First-principles data

TaWMoP₃ [P-6m2], Ag_Mo defect, 1/6 substitution / SOGGA / density of states N(E) averaged over approximately EF ± 0.4 eV 0.411 states/eV per atom
Hg₃Zn₃Se₂Te₄ [Cm], Vac_Hg× defect (site 2 of 3), 36-atom supercell / r2SCAN / mean radial shift ⟨Δr⟩ of the defect's first neighbours (negative if inward) -0.275 Å / maximum host-atom displacement 0.376 Å
La₅SnTe₄(100) slab [I4/m], 10.2 Å slab / HSE06 / WF 2.80 eV
Zr₄NiCu(100) slab [I422], 6.5 Å slab / HSE06 (remark: doubtful: it includes the strain energy of another functional's geometry) / E_surf 1.83 J m-2
Hf2NbS3Te3 [P3m1], Sb substituting for Te (site 2 of 3), 1 in 12 / HSE06+D3(BJ) (remark: doubtful: it includes the strain energy of another functional's geometry) / energy of substitution 1.28 eV
EuIrAl₄Si₂ [P4/mmm], La_Eu defect, 1/4 substitution / PBEsol / cell parameter a 4.188 Å / unit cell dimension c 8.134 Å / ⟨d⟩ from the doped site to its 16 NNs 3.305 Å / relative change in volume per atom 0.361 %
CaMgY₂(110) slab [P4/mmm], 10.6 Å slab / PBEsol / WF 3.07 eV
Pb₂CdSTe₂ [P-3m1], Te_Cd× defect, 24-atom supercell / HSE06 / computed maximum gap around the Fermi energy 0.338 eV / computed energy of the lowest unoccupied state relative to the highest occupied state 0.000 eV
TiTa2Si2 [P4/mbm], (100) surface, 9.9 Å film / HSE06 (remark: doubtful: it includes the strain energy of another functional's geometry) / E_surf 3.15 J m-2
CrRu₂Zn(110) slab [P4/mmm], 8.1 Å slab / HSE06 / density of states N(E) averaged over approximately EF ± 0.2 eV 0.495 states/eV per atom
magnesium orthosilicate [Fddd], Ga_Si defect, 1/4 substitution / PBEsol / net spin magnetization integrated over the cell 1 μB / maximum site-projected spin moment 0.113 μB
NiSnSb(0001) slab [R-3m], 7.0 Å slab / r2SCAN / E_surf 0.36 J m-2